Simulation summary

intermediate formed when MoCl4 undergoes gas-phase ligand exchange with Al(C2H5)3 to yield Mo(C2H5)Cl3 and Al(C2H5)2Cl, triplet, with both the old and the new bonds by PBE0-D3(BJ)//ωB97X-D3(BJ) (ωB97X-V for some structures) (remark: not checked against measurements) => enthalpy at 298 K relative to the separated reactants -108.7 kJ/mol
product complex of the gas-phase abstraction Cu(Me-amd) + O → Cu(CH3NC(CH2)NCH3) + OH, triplet; Me-amd: N,N'-dimethylacetamidinate by PBE0-D3(BJ)//ωB97X-D3(BJ) (remark: not checked against measurements) => enthalpy at 298 K relative to the separated reactants -325.0 kJ/mol
the product complex of the gas-phase protolysis Mo(N(CH3)2)4 + N2H4 → Mo(N(CH3)2)3(NH2NH) + HN(CH3)2, singlet by PW6B95-D3(BJ)//ωB97X-D3(BJ) (remark: not checked against measurements) => enthalpy at 298 K relative to the separated reactants -41.7 kJ/mol
the reactant complex of the gas-phase protolysis MoO2F2 + (CH3)2NNH2 → MoO2(CH3N(CH3)NH)F + HF, singlet by PBE0-D3(BJ)//ωB97X-D3(BJ) (remark: not checked against measurements) => enthalpy at 298 K relative to the separated reactants -99.7 kJ/mol
pre-reaction complex of the gas-phase oxidative addition Ru(PF3)4 + HCl → RuHCl(PF3)4, singlet by r²SCAN-D4//ωB97X-D3(BJ) (remark: not checked against measurements) => enthalpy at 298 K relative to the separated reactants -46.0 kJ/mol
product complex of the gas-phase abstraction Mo((CH3)3CN)2Cl2 + CH3 → Mo((CH3)3CN)2Cl + CH3Cl, doublet by r²SCAN-D4//ωB97X-D3(BJ) (remark: not checked against measurements) => enthalpy at 298 K relative to the separated reactants 44.4 kJ/mol
pre-reaction complex of the gas-phase oxidative addition Pt(CH3)2(CO) + SiH2Cl2 → Pt(SiH2Cl)(CH3)2Cl(CO), singlet by PBE0-D3(BJ)//ωB97X-D3(BJ) (remark: not checked against measurements) => enthalpy at 298 K relative to the separated reactants -92.8 kJ/mol
the product complex of the gas-phase ligand exchange Ta(N(CH3)2)5 + Al(CH3)3 → Ta(N(CH3)2)4(CH3) + Al(N(CH3)2)(CH3)2, singlet by PW6B95-D3(BJ)//ωB97X-D3(BJ) (remark: not checked against measurements) => enthalpy at 298 K relative to the separated reactants -93.5 kJ/mol
pre-reactive complex for the protonolysis reaction NbF5 + CH3SH → Nb(CH3S)F4 + HF in the gas phase, singlet by PBE0-D3(BJ)//ωB97X-D3(BJ) (remark: not checked against measurements) => enthalpy at 298 K relative to the separated reactants -67.1 kJ/mol
post-reaction complex of the gas-phase silylation Zr(N(CH3)2)4 + Si2H6 → Zr(N(CH3)2)3(SiH3) + SiH3N(CH3)2, singlet by r²SCAN-D4//ωB97X-D3(BJ) (remark: not checked against measurements) => enthalpy at 298 K relative to the separated reactants 4.1 kJ/mol
reactant complex of the gas-phase abstraction Rh(MeCp)(chd) + NH2 → Rh(cyclo[C(CH2)CHCHCHCH])(chd) + NH3, doublet; chd: 1,3-cyclohexadiene by PW6B95-D3(BJ)//ωB97X-D3(BJ) (remark: not checked against measurements) => enthalpy at 298 K relative to the separated reactants 0.0 kJ/mol
an intermediate of the gas-phase oxidative addition RhCp + PH3 → RhH(PH2)Cp, triplet, with both the old and the new bonds by PBE0-D3(BJ)//ωB97X-D3(BJ) (remark: not checked against measurements) => enthalpy at 298 K relative to the separated reactants -126.8 kJ/mol
product complex in the TaBr4 + GeH3Br abstraction channel of the gas-phase TaBr5 + GeH3 reaction, doublet by PBE0-D3(BJ)//ωB97X-D3(BJ) (remark: not checked against measurements; strong spin-orbit coupling is left out) => enthalpy at 298 K relative to the separated reactants -101.9 kJ/mol
an intermediate of the gas-phase ligand exchange RhF6 + Al(C2H5)3 → Rh(C2H5)F5 + Al(C2H5)2F, quartet, whose only reacting bonds are the old Rh-F and the new Al-F, off the path by PBE0-D3(BJ)//ωB97X-D3(BJ) (remark: not checked against measurements) => enthalpy at 298 K relative to the separated reactants -538.8 kJ/mol
reactant complex of the gas-phase abstraction Ni(Me-amd)2 + OH → Ni(CH3NC(CH2)NCH3)(Me-amd) + H2O, doublet; Me-amd: N,N'-dimethylacetamidinate by PBE0-D3(BJ)//ωB97X-D3(BJ) (remark: not checked against measurements) => enthalpy at 298 K relative to the separated reactants -156.1 kJ/mol
an intermediate of the gas-phase oxidative addition NbCp(CO)3 + CH4 → NbH(CH3)Cp(CO)3, singlet, with both the old and the new bonds, off the path by r²SCAN-D4//ωB97X-D3(BJ) (remark: not checked against measurements) => enthalpy at 298 K relative to the separated reactants -37.5 kJ/mol